First-principles data

Task: estimate the rev-vdW-DF2 result for the O2 adsorbate on the Si termination of HfSi(210) (axis convention b < c < a) (remark: some starts fell apart, so it may be short-lived).
Answer: ΔE_ZPE upon adsorption 0.03 eV, net QTAIM charge on the adsorbate -1.20 e, ΔΦ (after minus before adsorption) at one adsorbate per 1.07 nm² 0.38 eV and ω_max of the adsorbate (harmonic) 802 cm⁻¹